Calculated properties

| formula | system | functional | remark | result |
|---|---|---|---|---|
| interstitial C near the interface of SiO2 on 4H-SiC(1-100) | 5.7 Å into the amorphous SiO2 from interface 1, bonded to 1 O + 1 Si at charge +2, bonded to 1 O + 2 Si at charge -2 | DFT-r2SCAN | one site in one model; one charge is only metastable; includes a wider rearrangement of the stack; the same calculation in HSE06 missed its lab check | +2/+1 trap level above the valence band edge of 4H-SiC -0.11 eV; +2/0 trap level above the valence band edge of 4H-SiC -0.01 eV; 0/-1 trap level above the valence band edge of 4H-SiC 2.92 eV |
| an O vacancy near the interface of Al2O3 on 4H-SiC(0001) | 0.5 Å into the amorphous Al2O3 from interface 2, the C face, (000-1), of 4H-SiC against Al2O3, at a site bonded to 1 Al + 1 C | HISS | one site in one model; the same calculation in HSE06 missed its lab check | +1/0 trap level above the valence band edge of 4H-SiC 0.46 eV |